crystal  symmetry  system  method  S K-edge energy at the first inflection point (full core hole) [eV]  full-core-hole first-peak position in S 1s XAS [eV]  S K-edge XANES first-peak cross section (full core hole) [Mb]  S K-edge XAS energy at maximum intensity, E_max (FCH) [eV]
(SF3)(BF4)  P63mc  element: S, hole: whole  r2SCAN, with a whole hole  2477.9  2478.4  1.404  2478.4